{"compound": "amorphous indium gallium zinc oxide with an atomic ratio of In:Ga:Zn = 2:3:1", "system": "O atom (bonded to 4 In at 2.11 to 2.33 Å), defect-free, melt-quenched sample 7", "method": "r²SCAN", "remark": "such values missed their lab check; a learned potential made the glass", "nuclear quadrupole coupling constant C_Q of ¹⁷O [MHz]": -1.65, "quadrupole asymmetry parameter η": 0.64}
{"compound": "amorphous ternary oxide containing indium and gallium in a mole ratio of 3 to 1", "system": "O atom (bonded to 2 In and 1 Ga at 1.85 to 2.33 Å), defect-free, melt-quenched sample 7", "method": "HSE06 on r²SCAN geometries", "remark": "such values missed their lab check; a learned potential made the glass", "nuclear quadrupole coupling constant C_Q of ¹⁷O [MHz]": 5.61}